Calculated properties

GaLu$_2$Pt$_2$ [C2/m, No. 12] was studied in DFT-HSE06, where its average DOS within approximately ±0.4 eV of the Fermi level equals 0.449 states/eV per atom.
MoTaNbC3 [P4mm] was studied in SOGGA, where its average DOS within approximately ±0.4 eV of the Fermi level equals 0.432 states/eV per atom.
Within DFT-PBEsol, Pt5Cu [Amm2] is found to have an average DOS within approximately ±0.4 eV of the Fermi level of 1.376 states/eV per atom and a largest normal-mode wavenumber at the simulation cell's Brillouin-zone center of 199.3 cm-1.
Mo$_5$Ta [P2/m, No. 10] was studied in HSE03, where its average DOS within approximately ±0.4 eV of the Fermi level equals 0.425 states/eV per atom.
GaIn$_3$Sc$_4$Sr$_4$ [I4mm, No. 107] (uniaxial strain ∥ [110]: -2%) was studied in DFT-r2SCAN, where its average DOS within approximately ±0.4 eV of the Fermi level equals 0.584 states/eV per atom, its E$_{strain}$ equals 2.500 meV per atom and its uniaxial normal stress (compression negative) equals -1.201 GPa.
Cu3Au-type Ir$_3$Ti was studied in r²SCAN+rVV10, where its average DOS within approximately ±0.4 eV of the Fermi level equals 0.696 states/eV per atom.
Cu$_4$IrNi [P4/mmm, No. 123] was studied in r²SCAN+rVV10, where its average DOS within approximately ±0.4 eV of the Fermi level equals 0.779 states/eV per atom.
Within r²SCAN+rVV10, C$_3$Ge$_8$Si$_5$ [R3m, No. 160] is found to have an average DOS within approximately ±0.4 eV of the Fermi level of 0.067 states/eV per atom.
Within DFT-HSE06, C$_2$La$_6$SiSn [Fm-3m, No. 225] is found to have an average DOS within approximately ±0.4 eV of the Fermi level of 0.404 states/eV per atom, a shear modulus (VRH average) of 46.74 GPa, a Hill-averaged Young's modulus of 114.0 GPa, an elastic constant C$_{11}$ of 148.3 GPa, an elastic constant C$_{12}$ of 27.60 GPa and an elastic constant C$_{44}$ of 39.37 GPa.
Si$_5$Tl$_6$ [R-3c, No. 167] was studied in DFT (LDA), where its average DOS within approximately ±0.4 eV of the Fermi level equals 0.326 states/eV per atom.
As$_2$CrTa [P-3m1, No. 164] was studied in optPBE-vdW, where its average DOS within approximately ±0.4 eV of the Fermi level equals 0.629 states/eV per atom and its largest local spin magnetic moment μ$_{spin}$ equals 2.764 μ_B.
Ti6Nb4CoPd [I4/mmm] (+1.5% biaxial strain in the (110) plane, other dimensions held) was studied in DFT-HSE06, where its average DOS within approximately ±0.4 eV of the Fermi level equals 1.049 states/eV per atom, its E$_{strain}$ equals 5.599 meV per atom and its mean in-plane stress σ$_∥$ (positive = tensile) equals 3.493 GPa.
Within DFT-PBEsol, CoNiCu4 [P2/m] is found to have an average DOS within approximately ±0.4 eV of the Fermi level of 0.764 states/eV per atom, a spin polarization around the Fermi energy of -44.40 %, a largest normal-mode wavenumber at the simulation cell's Brillouin-zone center of 284.3 cm-1, a largest local spin magnetic moment μ$_{spin}$ of 1.511 μ_B and a mixing enthalpy with respect to P-3m1 NiCu$_2$ and P-3m1 CoCu$_2$ of 10.91 meV per atom.
Ce$_3$Ni$_2$O$_6$ [I4/mmm, No. 139] was studied in r²SCAN-L, where its average DOS within approximately ±0.4 eV of the Fermi level equals 0.890 states/eV per atom, its spin polarization around the Fermi energy equals 68.74 % and its largest local spin magnetic moment μ$_{spin}$ equals 0.755 μ_B.
C$_4$HfSiTi$_6$ [P-6m2, No. 187] (lattice fixed to that of Ti$_6$AlSiC$_4$) was studied in DFT (LDA), where its average DOS within approximately ±0.4 eV of the Fermi level equals 0.422 states/eV per atom.
Within HISS, AsBaSc [P4/nmm, No. 129] is found to have an average DOS within approximately ±0.4 eV of the Fermi level of 0.465 states/eV per atom.